First-principles data

r2SCAN with HSE06 band edges run on cubic SrTiO3 [Pm-3m], interstitial Sr, in the growth that favours it most (remark: further charges may be stable; The perfect crystal gains by a distortion that a defect or a carrier set off in another calculation, so it is probably unstable at 0 K, and these numbers are for the undistorted form) finished: formation energy with Fermi level in mid gap = 3.13 eV
DFT-HSE06 run on MnFe3O5 [Cmcm], (001) surface, ending in O over Fe, from the bulk band edges finished: electron affinity = 3.78 eV
DFT-r2SCAN run on CuGa2AsSe2 [I-4m2], (001) surface, ending in half a plane of Cu over Se finished: tensile surface stress averaged over directions = 0.0 N/m
DFT-r2SCAN run on Cu₂HgGe₀.₇₃₃Sn₀.₂₆₇S₄ [I-42m, tetragonal], configurationally random alloy finished: mean nearest neighbour distances (Ge–S) = 2.26 Å, mean nearest neighbour distances (Sn–S) = 2.43 Å
r2SCAN+rVV10 run on CdSn(As₁₋ₓPₓ)₂ (x = 0.375) [I-42d, tetragonal], configurationally random alloy finished: volume = 26.9 Å³ per atom
r2SCAN with HSE06 band edges run on SnSrSi₃O₉ [P-6c2, hexagonal], Al substitutional on Si, in the growth that favours it most (remark: further charges may be stable) finished: formation energy with Fermi level at valence band top (charge 0) = 1.94 eV, formation energy with Fermi level at valence band top (charge -1) = 3.91 eV
r2SCAN with HSE06 band edges run on CuCaN [P4₂/mmc, tetragonal], native Ca interstitial, in the growth that favours it most (remark: further charges may be stable) finished: formation energy with Fermi level in mid gap = 3.14 eV
DFT-r2SCAN run on Na₃ThP₃O₁₁(0 1 0) [P-1, triclinic], O-terminated, with half a plane of Na and O beneath finished: calculated gap at face = 4.98 eV
DFT-r2SCAN run on Ni₅O₆(1 0 -1) [C2/m, monoclinic], Ni₅O₆-terminated, with Ni₅O₆ beneath, from the bulk band edges finished: ionization potential = 5.17 eV
r2SCAN+rVV10 run on MnCaSb₂(0 0 1) [P4/nmm, tetragonal], terminated by half a plane of Sb, with Ca beneath finished: moment within spheres of topmost atoms (Mn) = 4.00 μB
DFT-r2SCAN run on ordered ZnSe₀.₂S₀.₈(0 0 1) [I-4m2, tetragonal], terminated by half a plane of Zn, with S, Zn, S, Zn, S, Zn and Se beneath and, on the other side, terminated by half a plane of Zn, with S, Zn and Se beneath finished: mean surface energy = 0.77 J/m², mean tensile surface stress averaged over directions = -0.4 N/m
DFT-r2SCAN run on Cd₂OS(3 0 -1) [Cm, monoclinic], terminated by 2 Cd, with CdO₂S₂ beneath, from the bulk band edges finished: ionization potential = 5.83 eV
DFT-HSE06 run on YVₓCo₁₋ₓO₃ (x = 0.25) [Pnma, orthorhombic], configurationally random alloy finished: calculated band gap = 1.60 eV
r2SCAN+rVV10 with HSE06 band edges run on HgZnSe2 [I-42d], Li on Hg's site, in the growth that favours it most finished: formation energy with Fermi level in mid gap = 0.19 eV
DFT-r2SCAN run on MgCd [Pmma], (101) surface, ending in Mg over Cd finished: outer atoms move out from slab middle (Mg) = -0.12 Å
r2SCAN with HSE06 band edges run on HfGe2O6 [C2/c], O vacancy, site 8f at 0.13 0.49 0.95 finished: zero phonon line (hole capture at charge -1) = 4.92 eV, relaxation energy (hole capture at charge -1) = 1.18 eV, mean phonon energy (hole capture at charge -1) = 66 meV, classical barrier to nonradiative capture (hole capture at charge -1) = 2.96 eV, emission peak if radiative (hole capture at charge -1) = 3.74 eV, emission width at 300 K (hole capture at charge -1) = 0.71 eV
r2SCAN+U run on β-VBaSi₂O₇(1 0 3), O-terminated, with O, O and BaSiO beneath, from the bulk band edges finished: electron affinity = 3.84 eV
DFT-r2SCAN run on h-BN [P63/mmc], vacancy of B next to a vacancy of N finished: transition level above valence band (0/-1) = 1.42 eV
r2SCAN+rVV10 run on Bi₂PdRhSr(0 1 0) [P2₁/m, monoclinic], Bi2PdRhSr-terminated, with Bi2PdRhSr beneath finished: outer atoms move out from slab middle (Sr) = -0.19 Å, outer atoms move out from slab middle (Rh) = -0.40 Å, outer atoms move out from slab middle (Pd) = -0.18 Å, outer atoms move out from slab middle (Bi) = 0.24 Å
r2SCAN with HSE06 band edges run on pyrope garnet Al₂Mg₃Si₃O₁₂, P substitutional on Si, in the growth that favours it most finished: formation energy with Fermi level in mid gap = -0.10 eV
DFT-r2SCAN run on ZnS(10-10) [P3m1, trigonal], Zn₃S₃-terminated, with Zn₃S₃ beneath, from the bulk band edges finished: electron affinity = 3.80 eV [experiment: ZnS (cubic, F-43m): electron affinity 3.9 eV (298 K)]
DFT-HSE06 run on SrZnF4 [I41/a], O on F's site finished: transition level above valence band (+2/+1) = 1.20 eV, transition level below conduction band (+2/+1) = 6.41 eV, transition level above valence band (+1/0) = 1.74 eV, transition level below conduction band (+1/0) = 5.86 eV, transition level above valence band (0/-1) = 3.64 eV, transition level below conduction band (0/-1) = 3.96 eV
DFT-HSE06 run on CdₓZn₁₋ₓSe (x = 0.636) [P6₃mc, hexagonal], configurationally random alloy finished: calculated band gap with spin-orbit coupling = 1.71 eV, calculated gap bowing = 0.40 eV
r2SCAN+rVV10 run on Nb₃SI₃Cl₄ [P3m1, trigonal] finished: exfoliation energy = 15.5 meV/Å², exfoliation energy = 64 meV/atom, layer step in vacuum level = 0.15 eV